Calculated properties

orthorhombic TiSi in #62, Ti randomly substituted for Si, 6% of Si sites or 3.1 defects per 100 total sites, initial magnetic moments parallel
functional: LDA on PBEsol geometries
remark: relaxed without spin
density of states at the Fermi level: 0.54 states/(eV atom)

cubic AlPt in #198, free-standing (100) nanofilm (thickness 0.73 nm), 6 atomic planes, top and bottom both Al/Pt-terminated, each 0.92 Å from the next Al/Pt layer inward as cut, ordered overlayer of 4.2 N adatoms per nm² on the upper surface
functional: PBEsol + non-self-consistent spin-orbit coupling on rescaled r²SCAN geometries
electronic density of states D(E_F) per atom of the conducting material: 0.347 states/(eV atom)

NbP in I41md, free-standing 1.09 nm thick (112) film, 10 atomic layers, unlike faces with the top one Nb-terminated, with 3.4 F atoms/nm² adsorbed in an ordered layer on the top face
functional: RPBE on rescaled r²SCAN geometries
remark: functionals differ widely on its moments
electronic density of states D(E_F) per atom of the conducting material: 0.514 states/(eV atom)

orthorhombic Al3Ni5 in #65, random distribution of aluminum vacancies, 17% of Al sites or 6.2 defects per 100 total sites, initial magnetic moments parallel
functional: DFT-PBEsol
density of states at the Fermi level: 0.39 states/(eV atom)

tetragonal Al2Cu in #140, Cl randomly substituted for Al, c = 2.9/100 per lattice site, or 4% relative to Al sites only
functional: r²SCAN on PBEsol geometries
remark: many defects may have changed form on relaxing
density of states at the Fermi level: 0.30 states/(eV atom)

Ta in Im-3m, randomly placed I atoms on Ta sites, 3.0 per 100 lattice sites
functional: LDA on PBEsol geometries
density of states at the Fermi level: 1.2 states/(eV atom)

cubic ScAl3 in #221, Zn randomly substituted for Al, c = 12.0/100 per lattice site, or 16% relative to Al sites only
functional: r²SCAN on PBEsol geometries
density of states at the Fermi level: 0.31 states/(eV atom)

TiSi2 in Fddd, randomly placed Co atoms on Ti sites, 2.9 per 100 lattice sites, or 9% of the Ti sites
functional: DFT-PBEsol
density of states at the Fermi level: 0.38 states/(eV atom)

tetragonal ZrAl3 in #139, isolated [100] nanowire with a diameter of 0.94 nm, made, D0₂₃ structure, 16 atoms per repeat unit, composition Al12Zr4
functional: PBEsol + non-self-consistent spin-orbit coupling on rescaled r²SCAN geometries
remark: its moments gain little, and may vanish with more k-points; run without spin, though it may be magnetic
density of states at the Fermi level: 1.22 states/(eV atom)

Ti in P63/mmc, free-standing 0.51 nm thick (10-10) film, 4 atomic layers, both faces Ti-terminated and cut 0.85 Å above the next layer
functional: DFT-r2SCAN
remark: a lower magnetic state may have been missed; magnetic here, unlike the bulk, perhaps spuriously; functionals differ widely on its moments
density of states at the Fermi level: 1.44 states/(eV atom)

hexagonal IrAl3 in #194, free-standing (11-20) nanofilm (thickness 0.21 nm), 1 monolayer
functional: DFT-r2SCAN
remark: partly reconstructed from the ideal cut
density of states at the Fermi level: 0.603 states/(eV atom)

cubic Ag in #225, free-standing (111) nanofilm (thickness 1.19 nm), 5 atomic planes, ordered array of 6.9 Cl adatoms per nm² on the upper surface
functional: DFT-r2SCAN
electronic density of states D(E_F) per atom of the conducting material: 0.382 states/(eV atom)